Within HSE06 ΔSCF on r2SCAN+rVV10 geometries, an O atom (bonded to C, and to Ga of the surface) of intact adsorbed hexafluoroacetylacetone (enol) on GaAs(110) (clean surface) (at a coverage of 0.74/nm²) (remark: its lab check passed, but had no case like this) is found to have an O 1s core ionization energy (relative to the vacuum level of the surface with no adsorbate, calibrated using one experimental peak) of 536.07 eV. A surface O atom (bonded to 2 H and Al; donating an H bond to O; level with the adsorbate-free surface's top heavy atom) beside intact adsorbed SiH2Cl2 on OH/H2O-terminated AlN(0001) (3:1, one adsorbate on each top Al atom) (at a coverage of 1.00/nm²) was studied in HSE06 ΔSCF on r2SCAN+rVV10 geometries (remark: its lab check passed, but had no case like this; the slab has an unscreened polarization field; the surface is metastable, as it has a lower form; the slab's own field lowers the top's lines by roughly 0.55 eV against the substrate's; at best metastable, as a reacted form is lower; a bond of the surface opens), where its O 1s core ionization energy (relative to the vacuum level of the surface with no adsorbate, calibrated using one experimental peak) equals 538.34 eV. Within r2SCAN ΔSCF on r2SCAN+rVV10 geometries, a surface O atom (bonded to Si, and to Al of the adsorbate; 0.5 Å below the adsorbate-free surface's top heavy atom) beside the adsorbed product of the step O-H* + AlMe3 → O-AlMe2* + CH4 on dehydrated amorphous SiO2 with strained, exposed Si sites and 1.4 free OH/nm² (at a coverage of 0.69/nm²) (remark: its lab check passed, but had no case like this; one small patch, and a learned potential made the glass; the surface is metastable, as it has a lower form; the product may have lower forms) is found to have an O 1s core ionization energy (relative to the vacuum level of the surface with no adsorbate, calibrated using one experimental peak) of 536.63 eV, a XPS chemical shift of O 1s from the substrate component of -1.53 eV, an O 1s XPS shift due to initial-state effects, measured from the substrate's own peak of -1.45 eV and a final-state contribution to the O 1s core-level shift relative to the substrate peak of -0.08 eV. A surface O atom (bonded to 3 Hf; 3.2 Å below the adsorbate-free surface's top heavy atom; one of 2 alike) beside intact adsorbed Ta(NMe2)5 on fluorinated monoclinic HfO2(-111), with 18.3 F per nm² (coverage 0.76 per nm²) was studied in HSE06 ΔSCF on r2SCAN+rVV10 geometries (remark: its lab check passed, but had no case like this; the surface is metastable, as it has a lower form; a bond of the surface opens), where its O 1s core ionization energy (relative to the vacuum level of the surface with no adsorbate, calibrated using one experimental peak) equals 537.73 eV and its XPS chemical shift of O 1s from the substrate component equals -0.22 eV. A surface O atom (bonded to 5 Al; 2.2 Å below the adsorbate-free surface's top heavy atom; one of 2 alike) beside reacted SF4 (split into F3S (on O) and F (on Al)) on pristine α-Al2O3(0001) (at a coverage of 0.73/nm²) was studied in HSE06 ΔSCF on r2SCAN+rVV10 geometries (remark: its lab check passed, but had no case like this; other products may be lower), where its O 1s core ionization energy (relative to the vacuum level of the surface with no adsorbate, calibrated using one experimental peak) equals 535.54 eV and its XPS chemical shift of O 1s from the substrate component equals 0.31 eV. Within r2SCAN ΔSCF on r2SCAN+rVV10 geometries, an O atom (in OH; bonded to H, and to C of the surface) of reacted atomic O (turned into OH (with H from the slab, on C)) on diamond(100)-(2×1), with one H on each dimer atom (at a coverage of 0.99/nm²) (remark: other products may be lower) is found to have an O 1s core ionization energy (relative to the vacuum level of the surface with no adsorbate, calibrated using one experimental peak) of 536.70 eV. Within PBEsol ΔSCF on r2SCAN+rVV10 geometries, a surface O atom (bonded to 3 Ti, and to Si of the adsorbate; 0.3 Å below the adsorbate-free surface's top heavy atom) beside intact adsorbed SiF4 on bare anatase TiO2(101) (coverage 0.86 per nm²) (remark: its lab check passed, but had no case like this; at best metastable, as a reacted form is lower) is found to have an O 1s core ionization energy (relative to the vacuum level of the surface with no adsorbate, calibrated using one experimental peak) of 537.12 eV and a XPS chemical shift of O 1s from the substrate component of 1.45 eV. An O atom (bonded to N) of intact adsorbed Co(CO)3(NO) on clean Ir(111) surface (at a coverage of 0.98/nm²) was studied in RPBE ΔSCF on r2SCAN+rVV10 geometries (remark: its lab check passed, but had no case like this; at best metastable, as a reacted form is lower; a charge-transfer final state, so the main line may lie higher), where its O 1s binding energy (referenced to the Fermi level, calibrated to one measured line) equals 532.77 eV.